DFT results

r2SCAN+rVV10 gives Cd₂Sn₂Sb₃As (space group C2) (temperature: 600 K) a median free path (heat carriers) of 61 nm, a median speed (heat carriers) of 1.9 km/s and a median lifetime (heat carriers) of 33 ps.
DFT (r2SCAN) gives Mg₂FeH₆ (dimagnesium iron hexahydride) (space group Fm3̄m) (temperature: 300 K) a median free path (heat carriers) of 12 nm, a median speed (heat carriers) of 4.3 km/s and a median lifetime (heat carriers) of 2.6 ps.
r2SCAN+U+rVV10 gives InCrF4 (space group C2/m) (at 300 K) a median free path (heat carriers) of 4.0 nm, a median speed (heat carriers) of 2.8 km/s and a median lifetime (heat carriers) of 1.1 ps.
r2SCAN+U predicts that Na₃Mn₂SbO₆ (space group C2/m) (temperature: 300 K) has a median free path (heat carriers) of 32 nm, a median speed (heat carriers) of 3.5 km/s and a median lifetime (heat carriers) of 8.9 ps.
r2SCAN+rVV10 predicts that r-BS (space group R-3m) (at 300 K) has a median free path (heat carriers) of 270 nm, a median speed (heat carriers) of 5.8 km/s and a median lifetime (heat carriers) of 40 ps.
r2SCAN+rVV10 gives CuGa₃As₂Te₂ (space group P4̄m2) (temperature: 300 K) a median free path (heat carriers) of 98 nm, a median speed (heat carriers) of 2.1 km/s and a median lifetime (heat carriers) of 50 ps.
DFT (r2SCAN) gives Lu2GeO5 (space group P21/c) (at 300 K) a median free path (heat carriers) of 47 nm, a median speed (heat carriers) of 2.6 km/s and a median lifetime (heat carriers) of 16 ps.
DFT (r2SCAN) predicts that Ga₂TaSbO₈ (space group Cmmm) (temperature: 300 K) has a median free path (heat carriers) of 31 nm, a median speed (heat carriers) of 3.4 km/s and a median lifetime (heat carriers) of 8.1 ps.
DFT (r2SCAN) gives Al₄C₂SeS (space group I4̄) (temperature: 300 K) a median free path (heat carriers) of 160 nm, a median speed (heat carriers) of 4.0 km/s and a median lifetime (heat carriers) of 36 ps.
DFT (r2SCAN) predicts that Y₂GeO₄(CO₃) (space group P1̄) (temperature: 300 K) has a median free path (heat carriers) of 20 nm, a median speed (heat carriers) of 3.2 km/s and a median lifetime (heat carriers) of 6.2 ps.
r2SCAN+rVV10 gives Al₂SeS₂ (space group I4₁md) (temperature: 600 K) a median free path (heat carriers) of 45 nm, a median speed (heat carriers) of 2.5 km/s and a median lifetime (heat carriers) of 19 ps.
DFT (r2SCAN) predicts that BaBiAlO₄ (space group P2₁/m) (temperature: 300 K) has a median free path (heat carriers) of 7.6 nm, a median speed (heat carriers) of 1.7 km/s and a median lifetime (heat carriers) of 4.7 ps.
DFT (r2SCAN) gives Sr₃P₄O₁₃ (tristrontium tetraphosphate) (space group P1̄) (temperature: 300 K) a median free path (heat carriers) of 3.2 nm, a median speed (heat carriers) of 2.2 km/s and a median lifetime (heat carriers) of 1.7 ps.
DFT (r2SCAN) predicts that Ge₂ON₂ (space group Cmc2₁) (temperature: 300 K) has a median free path (heat carriers) of 230 nm, a median speed (heat carriers) of 3.7 km/s and a median lifetime (heat carriers) of 54 ps.
DFT (r2SCAN) predicts that Gd₂O₂Te (gadolinium oxytelluride) (space group I4/mmm) (temperature: 300 K) has a median free path (heat carriers) of 6.5 nm, a median speed (heat carriers) of 2.4 km/s and a median lifetime (heat carriers) of 3.2 ps.
r2SCAN+rVV10 gives SnTeSe (space group C2/m) (temperature: 600 K) a median free path (heat carriers) of 9.9 nm, a median speed (heat carriers) of 1.9 km/s and a median lifetime (heat carriers) of 4.4 ps.
DFT (r2SCAN) predicts that M-europium tantalate (temperature: 300 K) has a median free path (heat carriers) of 23 nm, a median speed (heat carriers) of 2.6 km/s and a median lifetime (heat carriers) of 8.0 ps.
DFT (r2SCAN) gives Ba₂UO₂(PO₄)₂ (space group P1̄) (temperature: 300 K) a median free path (heat carriers) of 23 nm, a median speed (heat carriers) of 2.1 km/s and a median lifetime (heat carriers) of 7.5 ps.
DFT (r2SCAN) predicts that MgSnTeO₆ (space group P3̄1c) (temperature: 300 K) has a median free path (heat carriers) of 39 nm, a median speed (heat carriers) of 3.3 km/s and a median lifetime (heat carriers) of 11 ps.
r2SCAN+rVV10 predicts that HfZrS6 (space group Pm) (at 300 K) has a median free path (heat carriers) of 76 nm, a median speed (heat carriers) of 2.6 km/s and a median lifetime (heat carriers) of 27 ps.
DFT (r2SCAN) gives NbO₂ (niobium(IV) oxide) (space group P2₁/c) (temperature: 300 K) a median free path (heat carriers) of 28 nm, a median speed (heat carriers) of 3.5 km/s and a median lifetime (heat carriers) of 7.6 ps.
DFT (r2SCAN) predicts that PtGaCrO₆ (space group P4₂nm) (temperature: 600 K) has a median free path (heat carriers) of 34 nm, a median speed (heat carriers) of 3.7 km/s and a median lifetime (heat carriers) of 7.6 ps.
DFT (r2SCAN) predicts that ScGa₂AlO₆ (space group C2/c) (temperature: 600 K) has a median free path (heat carriers) of 38 nm, a median speed (heat carriers) of 4.0 km/s and a median lifetime (heat carriers) of 8.5 ps.
r2SCAN+rVV10 predicts that CdSbP (space group C2) (at 300 K) has a median free path (heat carriers) of 56 nm, a median speed (heat carriers) of 1.9 km/s and a median lifetime (heat carriers) of 27 ps.
r2SCAN+U gives Mg₄MnO₅ (space group C2/m) (temperature: 600 K) a median free path (heat carriers) of 17 nm, a median speed (heat carriers) of 5.0 km/s and a median lifetime (heat carriers) of 3.0 ps.
r2SCAN+rVV10 gives TaOI₂ (space group C2/m) (temperature: 600 K) a median free path (heat carriers) of 16 nm, a median speed (heat carriers) of 2.8 km/s and a median lifetime (heat carriers) of 6.7 ps.
r2SCAN+U gives α-iron(II) sulphate (temperature: 600 K) a median free path (heat carriers) of 6.3 nm, a median speed (heat carriers) of 2.9 km/s and a median lifetime (heat carriers) of 2.1 ps.
r2SCAN+U gives CoV₃O₈ (space group P1) (temperature: 300 K) a median free path (heat carriers) of 26 nm, a median speed (heat carriers) of 3.5 km/s and a median lifetime (heat carriers) of 6.0 ps.
r2SCAN+U predicts that Ca₂Mn₃O₈ (space group C2/m) (temperature: 600 K) has a median free path (heat carriers) of 27 nm, a median speed (heat carriers) of 4.0 km/s and a median lifetime (heat carriers) of 5.5 ps.
DFT (r2SCAN) predicts that EuMoO₄F (space group P2₁/c) (temperature: 300 K) has a median free path (heat carriers) of 24 nm, a median speed (heat carriers) of 2.4 km/s and a median lifetime (heat carriers) of 8.4 ps.
r2SCAN+rVV10 gives Sc₂Se₃ (scandium sesquiselenide) (space group P2₁/m) (temperature: 300 K) a median free path (heat carriers) of 43 nm, a median speed (heat carriers) of 2.3 km/s and a median lifetime (heat carriers) of 16 ps.
DFT (r2SCAN) gives MgZnO₂ (space group Pmc2₁) (temperature: 300 K) a median free path (heat carriers) of 110 nm, a median speed (heat carriers) of 3.2 km/s and a median lifetime (heat carriers) of 32 ps.